DFT results

CaGeO3 perovskite (space group Pnma)
functional: BLYP
compression modulus: 150 GPa
measured: bulk modulus 194 GPa (GdFeO3-type perovskite, isothermal, from high-pressure compression)

CsDyZnTe3 (space group Cmcm), on the r2SCAN+rVV10 structure
functional: HSE06
remark: 4f levels left out
computed energy gap: 2.06 eV
measured: band gap 2.12 eV (orthorhombic, approximate)

hexagonal erbium disilicide
functional: revPBE
volume: 19.1 Å³/atom

orthorhombic potassium perchlorate
functional: HSEsol
computed energy gap: 8.12 eV
measured: band gap 6.0 eV (approximate value)